Computed values

Crystal & Symmetry & System & Method & Remark & Result \\
\hline
orthorhombic SrCaMgPAs & Cmc2$_{1}$, No. 36 & V$_{Ca}^{0}$, simulation box of 60 atoms & r2SCAN & - & mean radial shift ⟨Δr⟩ of the defect's first neighbours (negative if inward) -0.056 Å; maximum host-atom displacement Δr$_{max}$ 0.543 Å \\
hexagonal scandium silver germanide (ScAgGe) & P$\bar{6}$m2, No. 187 & (11$\bar{2}$0) slab, 6.5 Å thin film & HSE06 & - & work function 4.2 eV \\
trigonal GaSiO$_{3}$(10$\bar{1}$0) surface & P$\bar{3}$1m, No. 162 & 8.1 Å thin film & vdW-DF2 & - & E$_{vac}$ − E$_{CBM}$ 4.6 eV \\
Cu2AlGaSeTe3 & Cm & - & PBEsol+D3(BJ) & doubtful: it includes the strain energy of another functional's geometry & E$_{form}$ -0.2 eV/atom \\